DFT results

- trigonal KB4N4Cl (P3m1, trigonal): r2SCAN meta-GGA formation energy -1.50 eV/atom
- tetragonal Hg6In5 (P4/mmm, tetragonal): isotropic Eliashberg theory in PBEsol superconducting Tc within the isotropic approximation to Eliashberg theory 4.9 K